{"formula": "Mn2FeCo4Ni5 intermetallic", "sg": "Pmm2", "xc": "DFT-PBEsol", "net moment [μB per atom]": 1.25}
{"formula": "CuIn5S4Se4", "sg": "P-42m", "xc": "DFT-PBEsol", "hole mass (harmonic mean over directions) [m_e]": 0.284, "shear modulus (Hill average) [GPa]": 17.93, "Young's modulus (Hill average) [GPa]": 45.81, "elastic constant C11 [GPa]": 48.90, "elastic constant C12 [GPa]": 30.79}